Simulation summary

InGa2N3 (P3m1, no. 156) was studied in PET-OMat-S (machine-learned potential), where its VRH shear modulus G equals 79.95 GPa, its polycrystalline Young's modulus (Hill) equals 202.7 GPa, its elastic stiffness c11 equals 256.1 GPa, its elastic stiffness c12 equals 91.18 GPa, its elastic stiffness c13 equals 77.18 GPa and its elastic stiffness c33 equals 305.4 GPa.
B1 InN was studied in r2SCAN meta-GGA, where its VRH shear modulus G equals 109.3 GPa, its polycrystalline Young's modulus (Hill) equals 274.2 GPa, its elastic stiffness c11 equals 293.4 GPa, its elastic stiffness c12 equals 132.3 GPa and its elastic stiffness c44 equals 134.2 GPa.